First-principles data

With LDA, we obtain for a sheet of TaSnSe4 (C2/m) (3 layers) a density of electronic states g(E) within roughly 0.2 eV on either side of the Fermi level of 0.420 states/eV per atom.

Calculations on the (110) surface plane of Ti₃Au₅ (P4/mmm) (4.8 Å thick) with GGA-PBEsol yield a density of electronic states g(E) within roughly 0.2 eV on either side of the Fermi level of 1.000 states/eV per atom, a spin polarization near E_F of 19.67 % and a largest local magnetic moment (spin contribution) of 0.806 μ_B.

Calculations on an ultrathin sheet of PtPdTe₃Se (P3m1) (1-layer-thick film) with LDA (remark: doubtful) yield a density of electronic states g(E) within roughly 0.2 eV on either side of the Fermi level of 0.610 states/eV per atom.

Calculations on the (001) surface of Ag4Cu3 (C2/m) (22.6 Å film) with SCAN+rVV10 yield a density of electronic states g(E) within roughly 0.2 eV on either side of the Fermi level of 0.291 states/eV per atom.

With r²SCAN, we obtain for the (110) surface of TiV2Cr (P4/mmm) (8.3 Å film) a density of electronic states g(E) within roughly 0.2 eV on either side of the Fermi level of 1.034 states/eV per atom.

Calculations on the (110) surface plane of MgY₂Au (P4/mmm) (10.4 Å thick) with HISS+SOC yield a density of electronic states g(E) within roughly 0.2 eV on either side of the Fermi level of 0.598 states/eV per atom.

Calculations on the (101̄0) surface plane of MoNi₃ (P6₃/mmc) (8.7 Å thick) with BEEF-vdW yield a density of electronic states g(E) within roughly 0.2 eV on either side of the Fermi level of 0.951 states/eV per atom.

Calculations on a film with its surfaces parallel to the (001) planes of calcium ruthenium trioxide (CaRuO₃) (~8 Å thick) with r²SCAN yield a density of electronic states g(E) within roughly 0.2 eV on either side of the Fermi level of 0.177 states/eV per atom, a spin polarization near E_F of -98.85 % and a largest local magnetic moment (spin contribution) of 1.536 μ_B.

Calculations on the (101) surface plane of MgHf₄In₅ (P4/mmm) (12.2 Å thick) with r²SCAN+D3(BJ) yield a density of electronic states g(E) within roughly 0.2 eV on either side of the Fermi level of 0.677 states/eV per atom.

Calculations on the (101̄0) surface plane of AuPd₂InSn₂ (P3̄m1) (7.9 Å thick) with r²SCAN+SOC (remark: doubtful) yield a density of electronic states g(E) within roughly 0.2 eV on either side of the Fermi level of 0.345 states/eV per atom.

With r²SCAN+rVV10, we obtain for the (100) surface plane of LaFeCoB₂ (I4̄m2) (5.4 Å thick) a density of electronic states g(E) within roughly 0.2 eV on either side of the Fermi level of 0.664 states/eV per atom.

Calculations on HfNb₂CN₂ (I4mm) with rev-vdW-DF2 yield a density of electronic states g(E) within roughly 0.2 eV on either side of the Fermi level of 0.296 states/eV per atom.

With GGA-PBEsol, we obtain for the (100) surface plane of MgMnGe (P4/nmm) (7.7 Å thick) a density of electronic states g(E) within roughly 0.2 eV on either side of the Fermi level of 0.649 states/eV per atom, a spin polarization near E_F of -0.40 % and a largest local magnetic moment (spin contribution) of 2.647 μ_B.

With GGA-PBEsol, we obtain for the (112̄0) surface plane of SrAu₂Ga₂Sn (P3̄m1) (9.0 Å thick) a density of electronic states g(E) within roughly 0.2 eV on either side of the Fermi level of 0.434 states/eV per atom.

Calculations on the (001) surface plane of alpha-NaHg (10.3 Å thick) with LDA yield a density of electronic states g(E) within roughly 0.2 eV on either side of the Fermi level of 0.354 states/eV per atom.

Calculations on the (101̄1) surface plane of Fe₄Ni (R3̄m) (6.3 Å thick) with LDA yield a density of electronic states g(E) within roughly 0.2 eV on either side of the Fermi level of 1.179 states/eV per atom, a spin polarization near E_F of -70.71 % and a largest local magnetic moment (spin contribution) of 2.941 μ_B.